Simulation summary

compound & space group & case & method & remark & result & lab value \\
\hline
rhombohedral CaRuPb$_{2}$O$_{6}$ & R$\bar{3}$ & R$\bar{3}$ site ordering, fraction of unlike pairs = 50% & GGA-PBEsol & - & ΔH$_{f}$ -1.43 eV/atom & - \\
tetragonal Mg$_{4}$RuZn$_{3}$ & P4/mmm & - & LDA & - & DOS within ~0.2 eV of E$_{F}$ 0.415 states/eV per atom & - \\
VMo8 & I4/mmm & - & r2SCAN+SOC & - & DOS within ~0.2 eV of E$_{F}$ 0.513 states/eV per atom & - \\
monoclinic Os$_{3}$Pd$_{4}$ & C2/m & in the Fe$_{3}$Pd$_{4}$ lattice & GGA-PBEsol & - & computed energy band gap 0.00 eV & - \\
36H-SiC & - & sheared by +4.5% between the [0001] and [11$\bar{2}$0] axes & DD-RSH-CAM & - & computed energy band gap 2.61 eV & unstrained SiC (phase not stated): band gap 3.05 eV (one of several polytypes) \\
Mn3Fe3PtNi & P4mm & - & PET-OMat-S (machine-learned potential) & - & cell volume per atom 11.9 Å³/atom & - \\
orthorhombic PbAu$_{2}$SiSe$_{4}$ & I222 & in the BaAu$_{2}$SiSe$_{4}$ lattice & optB88-vdW & - & electron effective mass 0.44 m₀ & - \\
tetragonal Ba$_{2}$Ca$_{2}$SbBiSe & I4mm & - & PET-MAD-S 1.6 (machine-learned potential) & - & C$_{44}$ 12.87 GPa; Poisson's ratio (Hill) 0.243; longitudinal acoustic velocity (polycrystalline average) 3.646 km s⁻¹; polycrystalline transverse sound velocity 2.125 km s⁻¹; elastic-constant Debye temperature T$_{D}$ 208.9 K & - \\
triclinic MoSeTe & P1 & - & SevenNet-0 (machine-learned potential) & doubtful: it includes the strain energy of another functional's geometry & ΔH$_{f}$ -0.49 eV/atom & - \\
trigonal CdZn$_{3}$S$_{3}$Se & P3m1 & - & WC & - & lowest zone-center optical phonon frequency (negative if imaginary) 29.26 cm⁻¹ & - \\
orthorhombic Cd$_{3}$BaO$_{4}$ & Cmmm & - & GGA-PBEsol & - & ΔH$_{f}$ -1.40 eV/atom & - \\
hexagonal W$_{2}$N$_{3}$ & P6$_{3}$/mmc & under uniaxial strain of +3.6% in the [0001] direction, other dimensions fixed & HSE06+D3(BJ) & - & computed energy band gap 0.00 eV & - \\
Hf4ZrSe8Te2 & P3m1 & at 4 GPa & rev-vdW-DF2 & - & cell volume per atom 23.6 Å³/atom & - \\
tetragonal Nb$_{2}$MnFeIr$_{2}$Al$_{2}$ & P$\bar{4}$m2 & biaxial ε$_{∥}$ = +0.75%, (001) plane & LDA & - & cell volume per atom 13.7 Å³/atom & - \\
tetragonal Hf$_{2}$ZrSiSe$_{8}$ & P$\bar{4}$2m & - & HSE06 & - & cell volume per atom 22.4 Å³/atom & - \\
C5H5Br2N & Pca21 & - & DD-RSH-CAM & - & computed energy band gap 5.23 eV & - \\